First-principles data

At the HSE06-D3(BJ)//r²SCAN+rVV10 level, the reaction H2S(g) → SH* + H* (dissociative adsorption) at neighbouring atoms of two dimers in one row (bare Si and bare Si) on bare Si(001)-2×1 surface (periodic surface cell, 2.36 nm²) (remark: not checked against measurements) shows a ΔE_ads before reaction (negative if bound) of -1.09 eV.
At the RPBE//r²SCAN+rVV10 level, the reaction O-SiH(NMe2)2* + glycol → O-SiH(NMe2)(OCH2CH2OH)* + HNMe2 (co-reactant's ligand exchange; following O-H* + SiH(NMe2)3 → O-SiH(NMe2)2* + HNMe2; the grafted Si is bonded to one O of the surface) on α-cristobalite SiO₂(101) with a single-silanol surface concentration of 4.9 × 10¹⁴ cm⁻² (slab area 1.63 nm² per cell) (remark: not checked against measurements) shows a pre-reaction adsorption energy (negative = energetically favorable) of -0.32 eV, an energy of the separated products relative to the separated reactants of -0.53 eV, a reaction energy from separated reactants to separated products at the most favorable site found of -0.75 eV, an E(adsorbed products before desorption) − E(separated reactants) of -0.66 eV and a desorption energy of the gas-phase product of 0.12 eV.
At the ωB97M-V//r²SCAN+rVV10 level, the reaction AsH3(g) + Cl* → AsH2* + HCl(g) (exchange with a surface group; the two bonds swap partners) at a surface Ge atom on (110) face of germanium capped with chlorine atoms (periodic surface cell, 1.36 nm²) (remark: not checked against measurements; includes the strain of a crowded layer) shows a ΔE_ads before reaction (negative if bound) of -0.22 eV, an overall reaction energy, from separated reactants to separated products of -0.21 eV, an energy of reaction from isolated reactants to adsorbed products, before any product desorbs of -0.42 eV and a desorption energy of the gaseous product of 0.21 eV.
According to r²SCAN+rVV10, the reaction Ga(CH3)3(g) + NH2* → NH(Ga(CH3)2)* + CH4(g) (exchange with a surface group; the two bonds swap partners) at a surface Al atom on otherwise unpassivated AlN(101̄0) surface (H* on an N next to the site, 1.23 nm² cell) (remark: not checked against measurements; the reference surface relaxed to a lower form; the surface rearranged as it relaxed) has a ΔE_ads before reaction (negative if bound) of -1.80 eV.